Computed values

| formula | symmetry | system | functional | remark | result | measured |
|---|---|---|---|---|---|---|
| MgSn2Br6 | C2/m | - | r2SCAN+rVV10 | - | hole effective mass (harmonic mean over directions) 1.055 m_e; Hill-averaged shear modulus G_H 8.69 GPa; VRH-averaged elastic modulus E 22.56 GPa; Voigt-Reuss-Hill Poisson ratio ν_VRH 0.298 | - |
| C3H7PO2 | P-1 | P = 3 GPa | rVV10 | - | hole effective mass (harmonic mean over directions) 1.780 m_e | - |
| SOI2 | P21/m | on the lattice of SOBr2 | r2SCAN+D4 | doubtful | hole effective mass (harmonic mean over directions) 0.424 m_e | - |
| HgSe | P3221 | +2.4% uniaxial strain along [1-100] | mBJ | - | hole effective mass (harmonic mean over directions) 1.231 m_e | unstrained HgSe (zinc blende, F-43m): hole mass = 0.78 m_e (single value) |
| MgSc2SiO6 | P-6m2 | - | DFT (PBEsol) | - | hole effective mass (harmonic mean over directions) 1.628 m_e | - |
| wurtzite AlN | P63mc | +3% shear strain between [1-100] and [11-20] | DFT (PBEsol) | doubtful: the result may have an error that comes from the set-up or the analysis | hole effective mass (harmonic mean over directions) 0.689 m_e | - |
| ZrPt2S6 | C2/m | - | DFT-LDA | - | hole effective mass (harmonic mean over directions) 1.926 m_e | - |
| CsAsO2 | P3121 | - | DFT-LDA | - | hole effective mass (harmonic mean over directions) 0.480 m_e | - |
| Sr2MoO5 | C2 | - | r2SCAN meta-GGA | doubtful | hole effective mass (harmonic mean over directions) 3.124 m_e | - |
| Mg7CdO8 | R-3m | fixed Mg7ZnO8 cell | r2SCAN meta-GGA | - | hole effective mass (harmonic mean over directions) 1.419 m_e | - |
| HP1-silicon disulfide | - | +2.4% shear deformation between [010] and [100] | BLYP+D3 | - | hole effective mass (harmonic mean over directions) 1.624 m_e; energy relative to the unstrained structure 0.651 meV/atom; tangential stress 0.366 GPa | - |
| Ag2MgC2O6 | R-3 | fixed Na2MgC2O6 cell | rSCAN | doubtful | hole effective mass (harmonic mean over directions) 3.288 m_e | - |
| Cs2GeClBr3 | Immm | -3% biaxial strain in the (001) plane | SCAN | - | hole effective mass (harmonic mean over directions) 0.146 m_e | - |
| Lu2ScNbO7 | Cm | - | SCAN | doubtful | hole effective mass (harmonic mean over directions) 1.848 m_e | - |
| C20H10N2 | P-1 | P = 6 GPa | DFT-LDA | doubtful | hole effective mass (harmonic mean over directions) 2.120 m_e | - |
| rock-salt potassium fluoride | - | - | DFT-LDA | doubtful | hole effective mass (harmonic mean over directions) 2.403 m_e | - |